compound & symmetry & functional & result \\
\hline
DyUSe4 & C2/m & r²SCAN+rVV10 & m*$_{DOS}$,h 1.9 m₀; effective DOS N$_v$ (T = 300 K) 6.5e+19 cm⁻³; separation of the two highest valence bands in the VBM spin channel 0.08 eV \\
NaP$_{15}$ & P$\bar{1}$ & r²SCAN+rVV10 & m*$_{DOS}$,h 5.1 m₀; effective DOS N$_v$ (T = 300 K) 2.9e+20 cm⁻³; E(VB) − E(VB−1) 0.02 eV \\
CaSO$_4$·2H$_2$O & C2/c & r²SCAN+rVV10 & m*$_{DOS}$,h 8.1 m₀; effective DOS N$_v$ (T = 300 K) 5.8e+20 cm⁻³; E(VB) − E(VB−1) 0.01 eV \\
Sn$_2$GeF$_8$ & C2/m & r²SCAN+rVV10 & m*$_{DOS}$,h 7.7 m₀; effective DOS N$_v$ (T = 300 K) 5.3e+20 cm⁻³; E(VB) − E(VB−1) 0.29 eV \\